Computed values

triclinic Au₉Ge₂O₈(NO₃) (P1, triclinic) by r²SCAN → density 9.91 g/cm³, decomposition energy (negative if stable) 217 meV/atom, crystal binding energy relative to isolated atoms 3.58 eV per atom
cubic Ba₂Sr₂Au₃ (I2₁3, cubic) by r²SCAN → density 7.21 g/cm³, decomposition energy (negative if stable) 24 meV/atom, crystal binding energy relative to isolated atoms 3.26 eV per atom, DOS(E_F) 0.65 per eV per atom
tetragonal ZnIn₂SnP₄ (I4̄2m, tetragonal) by r2SCAN+rVV10 → density 4.67 g/cm³, decomposition energy (negative if stable) 8 meV/atom, crystal binding energy relative to isolated atoms 3.38 eV per atom
orthorhombic SrCaSn (Pnma, orthorhombic) by optB86b-vdW → density 4.01 g/cm³, decomposition energy (negative if stable) -32 meV/atom
monoclinic ScTeSe₄ (C2/m, monoclinic) by r2SCAN+rVV10 → density 5.23 g/cm³, decomposition energy (negative if stable) 109 meV/atom, crystal binding energy relative to isolated atoms 3.63 eV per atom, DOS(E_F) 0.45 per eV per atom
monoclinic Y₂₄Al₇RuO₄₈ (Cm, monoclinic) by r²SCAN → density 5.05 g/cm³, decomposition energy (negative if stable) 44 meV/atom, crystal binding energy relative to isolated atoms 6.97 eV per atom
monoclinic ordered Cu₂MgGeTe₃.₇₅S₀.₂₅ (Cm, monoclinic) by HSEsol → density 5.45 g/cm³, decomposition energy (negative if stable) 30 meV/atom
rhombohedral ordered Sn₀.₄Ge₀.₆Te (R3m, rhombohedral) by r2SCAN+rVV10 → density 6.26 g/cm³, decomposition energy (negative if stable) 28 meV/atom, crystal binding energy relative to isolated atoms 3.29 eV per atom